* Cd-doped m-ZrO2 (P21/c), 9.38 cat% Cd, with 4.69% compensating O vacancies, stress-free, Zr29Cd3O61 SQS supercell, one configuration: DFT (PBEsol) ε_r^S (static, mean) 20.9, smallest eigenvalue of the static ε_r tensor at zero strain change 18.2, intermediate principal component of the static permittivity tensor (clamped) 21.5, highest principal component of the static clamped-strain permittivity 23.0
* tetragonal (P42/nmc) HfO2:Mg with Mg at a cation-site fraction of 3.12% and compensating V_O at an O-site fraction of 1.56%, polar-phase (111) in-plane lattice, ε_∥ = -2%, this phase in its lowest-energy epitaxial orientation, single quasirandom Hf31MgO63 supercell: r2SCAN meta-GGA (remark: the same calculation in r2SCAN+rVV10 missed its lab check; the tetragonal cell is distorted, and is tetragonal only on average; linear only in small fields) ε_r^S (static, mean) 38.3, clamped static out-of-plane κ for a fourfold axis about 55° to the film normal 34.9, smallest eigenvalue of the static ε_r tensor at zero strain change 18.2, intermediate principal component of the static permittivity tensor (clamped) 41.9, highest principal component of the static clamped-strain permittivity 54.7